Simulation summary

gas-phase reaction HfCpCl3 + Si(CH3)(OSiH3)3 → Hf(CH3)Cl3 + Si(OSiH3)3(cyclo[CHCHCHCHCH]), second reactant: a molecular model of a methyl; surface modeled: a low-k organosilicate / ωB97X-D3(BJ) / newly formed Hf–C bond distance in product 1 2.17 Å / MBO of the newly formed Hf–C bond in product 1 1.10 / partial atomic charge (Hirshfeld) on Hf in product 1 0.68 e / new Si–C bond length in the second product 1.87 Å / Mayer bond order of the new Si-C bond in the second product 0.98 / Hirshfeld partial charge on Si at the reaction center of the second product 0.56 e